1. Cs2Sc2Bi2S [#139]: r2SCAN+rVV10 a 4.981 Å, lattice parameter c 19.47 Å, mass per unit volume 5.540 g/cm³, mean nearest-neighbour distance 2.984 Å
2. Ba3Sc2Bi4 [#12], +1.5% equibiaxial strain in (100): WC m_e* 1.04 mₑ
3. Cr6FeCoB4 [#38], -1.6% equibiaxial strain in (001): PBEsol V/N 8.7 Å³/atom
4. NbMoTe4 [#164], +1% equibiaxial strain in (0001): r2SCAN+rVV10 lattice strain Δd/d_0 of the (0001) planes -0.717 %
5. Ge2Bi2S5 [#164]: rev-vdW-DF2 computed band gap 0.57 eV
6. C4Cl4S3 [#2], under 3 GPa: HSE06+D3(BJ) m_e* 1.04 mₑ
7. K4Mg4As2BiSb [#107]: r2SCANh computed band gap 1.75 eV
8. Na2CaBr4 [#139]: evGW@r2SCAN computed minimum direct band gap 6.896 eV
9. C4H10N4S2 [#2], under 4 GPa: RS-DDH computed minimum direct band gap 5.598 eV
10. In3Ga3AsN5 [#6]: HSE06 average N-site bond length (4 nearest neighbors) 2.083 Å
11. ZrIrSi [#189]: r2SCAN V/N 16.0 Å³/atom
12. tetragonal BiOBr [#129], -4.5% equibiaxial strain in (001): LDA (remark: doubtful) orientationally averaged effective hole mass (harmonic average) 1.388 mₑ